Simulation summary

## methylated amorphous SiO2 (a model of SiOCH), with 2.8 Si-CH3 and 1.4 OH per nm², carrying the product of O-H* + Ru(dmpd)2 → O-Ru(dmpd)* + Hdmpd, reaction Ru(dmpd)* + H2 → RuH* + Hdmpd, 1.45 nm² cell
ωB97M-V//r2SCAN+rVV10 results
remark: not checked against measurements; one patch of a glass that a learned potential made; the precursor's own reaction is doubtful; the slab may have a lower form
reaction energy (from the separated reactants to the adsorbed products): -0.38 eV
reaction energy (from the separated reactants to the separated products): 2.69 eV
reaction energy (from the separated reactants to the separated products, with the surface annealed): 2.24 eV
desorption energy of the gaseous product: 3.07 eV